Formula; Symmetry; Case; Theory; Remark; Result
Ru; Fm-3m, no. 225; uniaxial strain ⊥ (111), zero transverse strain; r2SCAN meta-GGA; "run without spin, though a magnetic state lies lower at the highest stress; past the first instability in r2SCAN"; elastic strain energy per atom under a tensile strain of 24% 834.9 meV atom⁻¹
Ge3N4; P63/m, no. 176; β-Si3N4-type phase, (0001)[-12-10] slip system, shear with all other strains free to relax; r2SCAN meta-GGA; -; "E_strain at shear strain γ = 1.4% 0.5 meV atom⁻¹; E_strain at shear strain γ = 3.5% 3.3 meV atom⁻¹; E_strain at shear strain γ = 7% 13.4 meV atom⁻¹; E_strain at shear strain γ = 10.5% 29.9 meV atom⁻¹; E_strain at shear strain γ = 14% 52.8 meV atom⁻¹; E_strain at shear strain γ = 17.5% 81.9 meV atom⁻¹"
Al3Sc; Pm-3m; L12 structure, in uniaxial strain normal to (110), lateral lattice held; r2SCAN meta-GGA; past the first instability in r2SCAN; elastic strain energy per atom under a tensile strain of 42% 577.8 meV atom⁻¹
Ga2O3; R-3c; corundum-type structure, in tension along [10-10], other stresses relaxed; r2SCAN meta-GGA; -; "elastic strain energy per atom under a tensile strain of 1% 0.8 meV atom⁻¹; elastic strain energy per atom under a tensile strain of 2.5% 5.2 meV atom⁻¹; elastic strain energy per atom under a tensile strain of 5% 19.6 meV atom⁻¹; elastic strain energy per atom under a tensile strain of 7.5% 40.5 meV atom⁻¹; elastic strain energy per atom under a tensile strain of 8.8% 52.3 meV atom⁻¹; elastic strain energy per atom under a tensile strain of 10% 64.5 meV atom⁻¹"